PET-OMat-S (machine-learned potential) run on Mo3WO12 [P1] finished: Debye temperature from elastic constants = 349.9 K
EAM (force field) run on Fe2CoPd [Pmma] (remark: doubtful: it relaxed to a cell whose proportions differ from the given one's by over 8%) finished: Debye temperature from elastic constants = 356.2 K
GFN1-xTB (tight binding) run on zinc-blende Si0.5Ge0.5 finished: Debye temperature from elastic constants = 382.4 K
PBEsol run on L12 Ni3Pd [Pm-3m] finished: Debye temperature from elastic constants = 452.2 K
EAM (force field) run on Mo2Au [#164] finished: Debye temperature from elastic constants = 322.2 K
PET-OMat-S (machine-learned potential) run on Sn2GeSi7C2 [Cm] finished: Debye temperature from elastic constants = 426.5 K
PET-OMat-S (machine-learned potential) run on In2Sc3AlN6 [#8] finished: Debye temperature from elastic constants = 649.3 K
PBEsol run on KRbAgAlF6 [#216] finished: Debye temperature from elastic constants = 259.1 K
PBE run on lutetium orthoniobate [#4] finished: Debye temperature from elastic constants = 458.4 K
r²SCAN run on ordered In0.5Al0.5As0.5Sb0.5 [#6] finished: Debye temperature from elastic constants = 269.0 K
SevenNet-l3i5 (machine-learned potential) run on calcium zirconium trioxide [#74] finished: Debye temperature from elastic constants = 594.7 K
PW91 run on In2GaSb3 [Imm2] (remark: doubtful) finished: Debye temperature from elastic constants = 205.2 K
PET-OMat-S (machine-learned potential) run on Cs4CdPb3Br12 [#229] finished: Debye temperature from elastic constants = 128.3 K
PBE run on Na3Ag2Cl5 [C2/m] finished: Debye temperature from elastic constants = 205.1 K
r²SCAN run on ordered K2Se0.25S0.75 [#221] finished: Debye temperature from elastic constants = 225.4 K
r²SCAN run on ordered CaSe0.5S0.5 [#123] finished: Debye temperature from elastic constants = 387.7 K